Task: estimate the r²SCAN+SOC result for tetragonal Ca2AgCd [P4/mmm].
Answer: energy of formation -0.30 eV per atom

Q: What does HSE06 give for trigonal MgCd3Zn2Se6 [P3m1]?
A: The energy of formation is -0.89 eV per atom.

Task: estimate the WC result for rhombohedral Li3NbSeTe3 [R3m] (remark: doubtful: it includes the strain energy of another functional's geometry).
Answer: energy of formation -0.61 eV per atom

Q: What does TM give for monoclinic MgAuGaSe3 [Cm] (remark: doubtful: it includes the strain energy of another functional's geometry)?
A: The energy of formation is -0.53 eV per atom.